1. Pb₆S₂Se₃Te (space group P2/m): MACE-MPA-0 (machine-learned potential) shear modulus (Hill average) 22.01 GPa, Young's modulus (Hill average) 56.59 GPa, Poisson's ratio (Hill average) 0.285, longitudinal speed of sound in a polycrystal 3.088 km/s, transverse speed of sound in a polycrystal 1.692 km/s, elastic Debye temperature 180.6 K
2. Cd₂AgInS₄ (space group Cm): DFT (PBEsol) shear modulus (Hill average) 16.31 GPa, Young's modulus (Hill average) 44.83 GPa, Poisson's ratio (Hill average) 0.374, longitudinal speed of sound in a polycrystal 4.070 km/s, transverse speed of sound in a polycrystal 1.823 km/s, elastic Debye temperature 211.2 K
3. Mg4Pd3AuAl2 (space group C2): MACE-MPA-0 (machine-learned potential) shear modulus (Hill average) 29.94 GPa, Young's modulus (Hill average) 79.88 GPa, highest zone-centre vibration of the computed cell 347.5 cm⁻¹, energy of mixing from Mg2Pd2Al and Mg2Au2Al in the Immm structure -10.03 meV/atom, Poisson's ratio (Hill average) 0.334, longitudinal speed of sound in a polycrystal 4.426 km/s
4. half-Heusler TiIrSb (space group F-43m): PET-OMAD-S (machine-learned potential) shear modulus (Hill average) 45.05 GPa, Young's modulus (Hill average) 124.6 GPa, elastic constant C11 228.4 GPa, elastic constant C12 152.6 GPa, elastic constant C44 50.55 GPa, Poisson's ratio (Hill average) 0.383
5. ordered Mg₀.₁₂₅Zn₀.₈₇₅S₀.₁₂₅Se₀.₈₇₅ (space group P3m1): PET-MAD-S 1.6 (machine-learned potential) shear modulus (Hill average) 27.05 GPa, Young's modulus (Hill average) 70.55 GPa, elastic constant C11 98.62 GPa, elastic constant C12 43.31 GPa, elastic constant C13 35.11 GPa, elastic constant C33 116.6 GPa
6. Cs₃LaSc₂S₆ (space group Cm): HISS shear modulus (Hill average) 25.25 GPa, Young's modulus (Hill average) 64.18 GPa, highest zone-centre vibration of the computed cell 303.6 cm⁻¹, energy of mixing from CsScS2 and CsLaS2 in the R3m structure 22.71 meV/atom, Poisson's ratio (Hill average) 0.271, longitudinal speed of sound in a polycrystal 4.448 km/s
7. BeCdSi2P4 (space group I-4): PET-OMAD-S (machine-learned potential) shear modulus (Hill average) 47.56 GPa, Young's modulus (Hill average) 120.9 GPa, elastic constant C11 132.2 GPa, elastic constant C12 65.10 GPa, elastic constant C13 66.01 GPa, elastic constant C33 131.7 GPa
8. LiYAuIn (space group F-43m): DFT (PBEsol) shear modulus (Hill average) 47.45 GPa, Young's modulus (Hill average) 119.8 GPa, elastic constant C11 121.9 GPa, elastic constant C12 64.98 GPa, elastic constant C44 66.84 GPa, Poisson's ratio (Hill average) 0.262
9. WMoIrCo (space group Pmmm): SevenNet-l3i5 (machine-learned potential) shear modulus (Hill average) 93.35 GPa, Young's modulus (Hill average) 253.0 GPa, Poisson's ratio (Hill average) 0.355, longitudinal speed of sound in a polycrystal 5.181 km/s, transverse speed of sound in a polycrystal 2.457 km/s, elastic Debye temperature 339.4 K
10. BaYBS4 (space group C2/m): SevenNet-0 (machine-learned potential) shear modulus (Hill average) 14.54 GPa, Young's modulus (Hill average) 39.12 GPa, Poisson's ratio (Hill average) 0.345, longitudinal speed of sound in a polycrystal 4.075 km/s, transverse speed of sound in a polycrystal 1.981 km/s, elastic Debye temperature 231.7 K
11. NaLiSnO₃ (space group C2): SevenNet-0 (machine-learned potential) shear modulus (Hill average) 25.15 GPa, Young's modulus (Hill average) 66.30 GPa, highest zone-centre vibration of the computed cell 635.0 cm⁻¹, Poisson's ratio (Hill average) 0.318, longitudinal speed of sound in a polycrystal 4.932 km/s, transverse speed of sound in a polycrystal 2.546 km/s
12. IrRh2Zn (space group I4/mmm): SevenNet-0 (machine-learned potential) (remark: doubtful: it relaxed to a cell whose proportions differ from the given one's by over 8%) shear modulus (Hill average) 34.76 GPa, Young's modulus (Hill average) 99.33 GPa, elastic constant C11 290.3 GPa, elastic constant C12 177.5 GPa, elastic constant C13 240.4 GPa, elastic constant C33 253.5 GPa